Calculations on P migration by the interstitial mechanism in IrSi (Pnma) (at rest P takes a site of Si and pushes that atom out, at the highest saddle for diffusion in three dimensions, P next to 4 Si and 6 Ir, host Si displaced off the lattice sites) with r2SCAN meta-GGA (remark: rough, from a coarse k-mesh) yield a relaxation volume of 14.7 Å³.
With optB86b-vdW on r²SCAN geometries, we obtain for Mg on Mo's site in Mo3Al (Pm-3n) (remark: not checked against measurements) a solution energy (against bulk Mg and bulk Mo) of 1.81 eV.
With PBEsol ΔSCF on r²SCAN+rVV10 geometries, we obtain for a Cl atom (bonded to Ge, and to Ru of the surface) of intact adsorbed GeCl4 on Ru(0001), with a quarter layer of O in hcp hollows (2×2) (coverage 0.99 per nm²) (remark: not checked against measurements; at best metastable, as a reacted form is lower) a core-level Cl 2p3/2 binding-energy shift (relative to Cl bonded to Ge in gaseous GeCl4, after adding the adsorbate-free surface's work function) of -1.70 eV.
With r²SCAN+rVV10, we obtain for one N2 molecule in amorphous SnO2 (at one cell's lowest site, centred 1.88 Å from the nearest atom of the undisturbed glass, closest contact N to O 2.39 Å, at rest) (remark: a learned potential made the glass; for the intact gas, which may also react with the glass) a Bader charge of the molecule of -0.13 e, a bond length in the molecule of 1.111 Å, a largest displacement of an atom of the glass of 0.59 Å and a strain energy of the glass of 0.74 eV.
Calculations on gaseous WO2H2 (name: dihydridodioxotungsten) with binary-encounter-Bethe (BEB) theory on G0W0 levels//ωB97X-D3(BJ) (remark: not checked against measurements) yield a total electron-impact ionization cross section at 15 eV of 0.634 Å², a total electron-impact ionization cross section at 20 eV of 2.60 Å², a total electron-impact ionization cross section at 30 eV of 5.23 Å², a total electron-impact ionization cross section at 50 eV of 7.49 Å², a total electron-impact ionization cross section at 70 eV of 8.18 Å² and a total electron-impact ionization cross section at 100 eV of 8.23 Å².
With r²SCAN-D4/SMD//B3LYP-D4 with no outer waters, we obtain for complex formation in water (C<sub>6</sub>H<sub>5</sub>NO<sub>2</sub> + [WO<sub>4</sub>]²⁻ → [WO<sub>3</sub>(C<sub>6</sub>H<sub>4</sub>NO<sub>2</sub>)(OH)]²⁻) (ligand, in any protonation state: picolinate) (remark: not checked against measurements, and ωB97M-V/SMD's mean absolute error on binding constants is 9.3 log units) a log10 of the equilibrium constant at 25 °C of 1.1.
With rev-vdW-DF2//r²SCAN+rVV10, we obtain for the etch step *Zn + *OH + HI(g) → *Zn-I + H2O(g) (HI turning OH into H2O) on hydroxylated wurtzite ZnO(0001), with 5.6 bridging OH per nm² (1.08 nm² cell) (remark: not checked against measurements; the polar slab has an unscreened field) a reaction energy (from the separated reactants to the separated products) of -1.33 eV, a reaction energy (from the separated reactants to the separated products, at the best site found) of -1.53 eV and a reaction energy (from the separated reactants to the adsorbed products, before desorption) of -2.34 eV.
Calculations on the recoil ejection of O from the surface of fluorinated bixbyite In<sub>2</sub>O<sub>3</sub>(111) with 3.4 bridging F per nm² (7.463 eV recoil of an O lying 0.63 Å below the topmost atom (3 O-In bonds to the surface) at 50° to the outward normal, random open azimuth, 1.78 nm² supercell, 0 K, one trajectory) with r²SCAN molecular dynamics yield a kinetic energy of the O along the normal (at 9.05 fs) of 3.05 eV, a kinetic energy of the O along the normal (at 17.58 fs) of 2.92 eV, a kinetic energy of the O along the normal (at 26.25 fs) of 1.97 eV, a kinetic energy of the O along the normal (at 38.73 fs) of 0.97 eV, a kinetic energy of the O along the normal (at 54.97 fs) of 0.43 eV and a kinetic energy of the O along the normal (at 84.12 fs) of 0.17 eV.
With PBE0-D3(BJ)//ωB97X-D3(BJ), we obtain for the entrance-channel complex of the gas-phase IrH(PF<sub>3</sub>)<sub>4</sub> + NH<sub>2</sub> → Ir(PF<sub>3</sub>)<sub>4</sub> + NH<sub>3</sub> abstraction (calculated as a doublet) (remark: not checked against measurements; strong spin-orbit coupling is left out) an enthalpy at 298 K relative to the separated reactants of -5.2 kJ/mol.
Calculations on Ga migration by the vacancy mechanism in Ni3Si (Pm-3m) (on Ni's site, paired with a vacancy of Ni) with PBEsol on r²SCAN geometries (remark: not checked against measurements; an upper bound; activation energies built on it missed their lab check) yield a migration barrier (in all three dimensions) of 1.08 eV and a top of the highest hop in which the guest moves (above the lowest guest-vacancy pair) of 0.70 eV.
Calculations on the N<sub>O</sub>-Ga<sub>Al</sub> complex in sapphire (alumina) (charge 0, spin 1/2, about C1 symmetry, nucleus: Al with 5 O at 1.84 to 2.02 Å and 1 N at 2.01 Å, 2.01 Å from the atom with the most spin) with HSE06 hybrid DFT yield a quadrupole coupling eQVzz/h of ²⁷Al of -3.57 MHz, a field-gradient asymmetry η of 0.77, a net spin on the atom (in its Voronoi cell) of 0.013 electrons, a net s spin on the atom (in its PAW sphere) of 0.001 electrons, a net p spin on the atom (in its PAW sphere) of 0.004 electrons and a net d spin on the atom (in its PAW sphere) of 0.004 electrons.
Calculations on the reaction N2H4* → NH2NH* + H* on Rh(211) precovered with 5.6 Cl per nm² (1.07 nm² cell) with harmonic transition-state theory on optB88-vdW//rev-vdW-DF2 (remark: the same calculation in rev-vdW-DF2 missed its lab check on clean surfaces' barriers; the layer rearranges into a higher form than its reference, and a lower one may exist; any barrier to entering the layer is left out) yield a log10 of the reaction probability per collision from the gas (300 °C, if the layer doesn't block it) of 0.0.
Calculations on the reaction HCl* → Cl* + H* on Si/Ti-terminated C54-TiSi2(131) (axes a < b < c) with rev-vdW-DF2 (remark: this method missed its lab check; no saddle, as the path falls straight to the products; a reactant or product has no intact minimum) yield an energy of the proposed path's top relative to the gas-phase reactant of -0.15 eV.
Calculations on the reaction (O)2Zr(NEtMe)2* + H2O → (O)2Zr(NEtMe)(OH)* + HNEtMe (co-reactant's ligand exchange; following O-H* + Zr(NEtMe)4 → O-Zr(NEtMe)3* + HNEtMe and then O-H* + O-Zr(NEtMe)3* → (O)2Zr(NEtMe)2* + HNEtMe; the grafted Zr is bonded to four O of the surface) on m-ZrO<sub>2</sub>(-111) surface hydroxylated with 4.5 bridge-bonded OH per nm² (surface cell area 1.33 nm²) with RPBE//r²SCAN+rVV10 (remark: r2SCAN+rVV10 missed its lab check on barriers; the path ends above the lowest product, and the step's own rise may be far lower; the reference surface relaxed to a lower form) yield an overall barrier (largest rise from any state to a later one, desorption included) of 1.09 eV.
Calculations on Ag substituting for Ni at the Σ3 (111)[1-10] symmetric tilt grain boundary in NiAl with the CsCl structure (solute concentration at the boundary of 1 atom/0.57 nm²) with RPBE (remark: not checked against measurements; the fracture surfaces are metastable) yield a Rice-Wang change in the work of separation per solute atom (negative if embrittling) (solute at its most stable site on either fracture surface) of -1.53 eV.
Calculations on a top Al atom (originally bonded to 6 F) carrying 1 tfac (the surface has 1 F fewer; tfac = trifluoroacetylacetonate) on alpha-AlF<sub>3</sub> (01-12), 6-fold coordinated site (surface unit cell of 1.92 nm²) with r²SCAN+rVV10 yield a Bader charge of the Al atom of 2.66 e, a total Bader charge of the ligands of -0.83 e, an outward displacement of the Al atom of -0.14 Å, a length of the Al atom's shortest bond to the surface of 1.79 Å and a number of the Al atom's remaining bonds to the surface of 5.
Calculations on the Pt<sub>i</sub> defect in Al<sub>7</sub>BN<sub>8</sub> (Cm) (ordered phase of the alloy) with r²SCAN with HSE06 band edges (remark: a lower state may be missing) yield a zero phonon line (electron capture at charge +1) of 3.59 eV, a relaxation energy (electron capture at charge +1) of 0.81 eV, a mean phonon energy (electron capture at charge +1) of 80 meV, a lower bound on the Huang Rhys factor (electron capture at charge +1) of 10.1, a classical barrier to nonradiative capture (electron capture at charge +1) of 2.40 eV and an emission width at 300 K (electron capture at charge +1) of 0.63 eV.
Calculations on migration of fluorine in the plane of the coincidence interface between Cu(111) and the N-terminated (111) face of TiN (lattices matched 4:3 by surface cells, in-plane rotation 30°, TiN lattice strained to fit by -2.4% and -2.4%) with RPBE (remark: the same calculation in r2SCAN missed its lab check; an idealized interface; some host atoms leave their sites in the lowest form) yield an energy of the interstitial F above the most stable state of F there of 1.16 eV.
Calculations on an ordered monolayer of the carboxylic acid C9H18O2 (R-COOH → RCOO* + H*, R = octyl, H* on a surface anion) on bare RuO2(110) with r²SCAN+rVV10 on rev-vdW-DF2 geometries (remark: not checked against measurements; r2SCAN+rVV10's magnetism here may be an artefact; a small difference, which magnifies errors; at one density or more, without spin, though the layer may be magnetic) yield a reaction energy per added molecule (on going from 2.55 to 3.40 per nm², negative if favourable) of -2.1 eV.
With r²SCAN+rVV10//rev-vdW-DF2, we obtain for the reaction Mo(N(CH3)2)2* → Mo(CH3NCH2)(N(CH3)2)* + H* on Mo/Si-terminated tetragonal MoSi2(110) (remark: this method puts whole depositions too far uphill) a reaction energy (each species adsorbed separately) of 0.03 eV.
With r²SCAN+rVV10, we obtain for a surface Hf atom (bonded to 6 O, and to C of the adsorbate; 1.1 Å below the adsorbate-free surface's top heavy atom) beside intact adsorbed CO on hydroxylated monoclinic HfO2(001), with 7.6 bridging OH per nm² (coverage 0.95 per nm²) a shortest bond length Hf-O of 1.99 Å, a longest bond length Hf-O of 2.23 Å and a bond length Hf-C (to the adsorbate) of 2.52 Å.
With HSE06 hybrid DFT, we obtain for near-interface V_Al, Si<sub>3</sub>N<sub>4</sub> on the polar faces of Al<sub>0.25</sub>Ga<sub>0.75</sub>N (depth 1.4 Å in Al<sub>0.25</sub>Ga<sub>0.75</sub>N, interface 2 = N-polar (000-1) Al<sub>0.25</sub>Ga<sub>0.75</sub>N meeting Si<sub>3</sub>N<sub>4</sub>, 4 N nearest neighbours) (remark: one site in one model; includes a wider rearrangement of the stack; not converged with the cell's size; this method missed its lab check) an effective correlation energy U (charge -2) of 0.28 eV.
With PBEsol on HSE06 geometries, we obtain for an N vacancy (charge +1; 5.3 Å into the amorphous Si3N4 from the interface at the N face (000-1) of GaN; nearest its centre are Si at 1.4 Å, Si at 2.0 Å and N at 2.3 Å) in a stack of Si<sub>3</sub>N<sub>4</sub> on polar-face GaN (remark: atoms' shifts narrowly missed their lab check; one small model of the interface; includes a wider rearrangement of the stack; atoms move off their sites; a bond of the stack has broken) an initial-state Si 2p binding-energy shift caused by the defect (one atom 1.4 Å from the defect's centre) of -0.02 eV, an initial-state Si 2p binding-energy shift caused by the defect (one atom 2.0 Å from the defect's centre) of 0.24 eV, an initial-state N 1s binding-energy shift caused by the defect (one atom 2.3 Å from the defect's centre) of 0.17 eV, an initial-state N 1s binding-energy shift caused by the defect (one atom 2.4 Å from the defect's centre, the lower in value of 2 sorts there) of -0.61 eV, an initial-state N 1s binding-energy shift caused by the defect (one atom 2.4 Å from the defect's centre, the higher in value of 2 sorts there) of 0.16 eV and an initial-state Si 2p binding-energy shift caused by the defect (one atom 2.7 Å from the defect's centre) of -0.65 eV.
With ωB97M-V/SMD//B3LYP-D4, we obtain for the H<sub>2</sub>O + GeF(OH)(SiH<sub>3</sub>)<sub>2</sub> reaction yielding GeF(OH)<sub>2</sub>(SiH<sub>3</sub>) + SiH<sub>4</sub> in water (pure water as a continuum only, non-dissociated solutes at 1 mol/L) (remark: checked against only a few measurements) a Gibbs energy of reaction at 25 °C of -42.1 kJ/mol and an electronic energy of reaction of -25.0 kJ/mol.
Calculations on the second transition state in the aqueous cleavage of the Si-O bond of SiH3-OH by acid hydrolysis with H3O⁺ (3 further explicit waters, etchant at 1 mol/L, associative path; at this point: Si-O breaks and H transfer) with ωB97M-V/SMD//B3LYP-D4 yield a Si-O Wiberg bond order (bond to the leaving group) of 0.16, an intrinsic atomic orbital charge on the central Si of 1.01 e and an intrinsic atomic orbital charge on the leaving O of -0.74 e.
Calculations on the reaction Si-O + H2S → Si-SH + H-O of one molecule with one Si-O bond in BPSG oxide with atomic ratios B/Si = 3/14 and P/Si = 2/14 (simulation cell Si<sub>28</sub>B<sub>6</sub>P<sub>4</sub>O<sub>75</sub>) (at the bond giving the lowest saddle point located) with rev-vdW-DF2 on r²SCAN+rVV10 geometries (remark: barely checked against measurements; the glass is a bond-switching model; probably about 0.2 eV too low, to judge by coupled cluster on molecules) yield an activation barrier (from the molecule's lowest state beside the bond) of 1.07 eV.
Calculations on InN:Te (P6₃mc) with [Te] = 4.5×10²⁰ cm⁻³ (1.39% of N sites) (neutral dopants on a regular lattice, r2SCAN cell of the dopant-free crystal, SOC off) with r2SCAN meta-GGA (remark: the same calculation in HSE06 missed its lab check) yield a rise of the absorption edge (undoped host with as many electrons in jellium) of 1.351 eV, an optical effective mass (undoped host with as many electrons in jellium) of 0.334 m_e and a unscreened plasma energy (undoped host with as many electrons in jellium) of 1.36 eV.
Calculations on a surface Pd atom (bonded to 9 Pd, and to O of the adsorbate; 0.1 Å above the adsorbate-free surface's top heavy atom) beside intact adsorbed EtOH on bare Pd(111) (coverage 0.95 per nm²) with RPBE ΔSCF on r²SCAN+rVV10 geometries yield a core-level Pd 3d5/2 binding energy (from the Fermi level, calibrated to one measured line) of 334.92 eV and a core-level Pd 3d5/2 binding-energy shift (relative to the substrate's own line) of -0.16 eV.
Calculations on the 108 O atoms in amorphous indium gallium oxide with an atomic In:Ga ratio of 1:1 (pristine, quenched model 5) with r²SCAN with semicore states (remark: such values missed their lab check; a learned potential made the glass) yield a mean size of the quadrupole coupling C_Q of ¹⁷O (over all) of 4.38 MHz, a mean size of the quadrupole coupling C_Q of ¹⁷O (over the 80 bonded to 3 metals) of 4.93 MHz and a mean size of the quadrupole coupling C_Q of ¹⁷O (over the 27 bonded to 4 metals) of 2.85 MHz.
Calculations on the reaction Cu(dmap)2* → Cu(dmap)* + dmap* on Al/Cu-terminated θ-CuAl2(101) (dmap: 1-dimethylamino-2-propoxide) with rev-vdW-DF2 (remark: this method missed its lab check; it probably has a faster way to split) yield an energy of the transition state relative to the gas-phase reactant of -3.90 eV.
Calculations on interstitial N in β-Ga2O3 (C2/m) (neutral, 1 unpaired electron, averaged over directions) with r²SCAN + T-matrix and Boltzmann transport (remark: this method missed its lab check; leaves out scattering by the defect's spin or reorientation) yield a lattice thermal conductivity at 300 K (1e17 defects/cm³) of 18.7 W/(m K), a lattice thermal conductivity at 300 K (1e18 defects/cm³) of 18.7 W/(m K), a lattice thermal conductivity at 300 K (1e19 defects/cm³) of 18.5 W/(m K), a lattice thermal conductivity at 300 K (1e20 defects/cm³) of 16.6 W/(m K) and a lattice thermal conductivity at 300 K (1e21 defects/cm³) of 10.6 W/(m K).
With TASK, we obtain for an O vacancy near the interface of HfO2/SiO2 on Si(001) (model 2) (depth 3.1 Å into a-HfO<sub>2</sub> from the second SiO<sub>2</sub>–HfO<sub>2</sub> interface (interface 3), bonded to 3 Hf) (remark: one site in one model; one charge is only metastable; a nearby site is lower; a lower state of another sort isn't counted; includes a wider rearrangement of the stack; not converged with the cell's size; a lower structure may be missing; the same calculation in HSE06 missed its lab check) a transition level above valence band of Si (+2/+1) of 1.24 eV.